First-principles data

According to WC, hcp Sn (P63/mmc) (remark: doubtful) has an average Fermi velocity of 12.66 10⁵ m/s.